Formula & Case & Theory & Force pulling the GeF back (at 14.8 fs) [eV/Å] & Force pulling the GeF back (at 29.8 fs) [eV/Å] & Force pulling the GeF back (at 46.3 fs) [eV/Å] & Force pulling the GeF back (at 67.3 fs) [eV/Å] & Force pulling the GeF back (at 89.8 fs) [eV/Å] & Force pulling the GeF back (at 115.3 fs) [eV/Å] \\
\hline
initially clean asymmetric-dimer Ge(100)-p(2×2) with HF added to a coverage of 3.1 × 10¹⁴ cm⁻² & recoil ejection of GeF from the surface, individual trajectory after a 6.811 eV surface-normal kick toward the vacuum on GeF as a whole, linked to the slab by 3 Ge–Ge bonds, its Ge located 1.66 Å below the uppermost atom, 1.28 nm² cell at 0 K & r²SCAN molecular dynamics & 2.81 & 3.38 & 1.67 & 1.02 & 1.01 & 0.92 \\